r²SCAN + T-matrix and Boltzmann transport predicts that the Pt interstitial (Pt(i)) in diamond-cubic Ge in #227 (neutral, defect concentration 1 × 10²⁰ cm⁻³) (remark: this method missed its lab check) has a mean defect-induced phonon scattering rate at 0.5 THz of 0.14 ns⁻¹, a mean defect-induced phonon scattering rate at 1 THz of 27 ns⁻¹, a mean defect-induced phonon scattering rate at 1.5 THz of 68 ns⁻¹, a mean defect-induced phonon scattering rate at 2 THz of 47 ns⁻¹, a mean defect-induced phonon scattering rate at 3 THz of 86 ns⁻¹ and a mean defect-induced phonon scattering rate at 4 THz of 44 ns⁻¹.
r²SCAN + T-matrix and Boltzmann transport predicts that W incorporated on the B sublattice (W(B)) in zinc-blende BP in #216 (charge state q = 0, spin S = 1/2, defect density 1×10²⁰ cm⁻³) (remark: this method missed its lab check; leaves out scattering by the defect's spin or reorientation; rough, as its electronic state depends on the k-points; the force constants are rough; sensitive to a small gap between the defect's levels) has a mean defect-induced phonon scattering rate at 1.5 THz of 2.1 ns⁻¹, a mean defect-induced phonon scattering rate at 2 THz of 12 ns⁻¹, a mean defect-induced phonon scattering rate at 3 THz of 1000 ns⁻¹, a mean defect-induced phonon scattering rate at 4 THz of 110 ns⁻¹, a mean defect-induced phonon scattering rate at 6 THz of 110 ns⁻¹ and a mean defect-induced phonon scattering rate at 8 THz of 170 ns⁻¹.